DFT results

formula; case; method; remark; net areal density of Mo atoms added per cycle at 100 °C [atoms/nm²]; net areal density of Mo atoms added per cycle at 200 °C [atoms/nm²]; net areal density of Mo atoms added per cycle at 300 °C [atoms/nm²]; net areal density of Mo atoms added per cycle at 400 °C [atoms/nm²]
thermal ALD cycle MoOF4 / purge / (CH3)2NNH2 / purge for Mo on Mo(110); doses: 10 Pa for 2 s then 100 Pa for 10 s, with 5 s purges; a mean-field microkinetic model on optB88-vdW//rev-vdW-DF2 (worse than guessing on published processes); "this model missed its lab check; saturation is unsure, as dense layers rebuild the surface; no growth of Mo, with solid MoO2 favoured; that may be false, as this functional puts deposition too far uphill"; 0.00; 0.00; 0.00; 0.00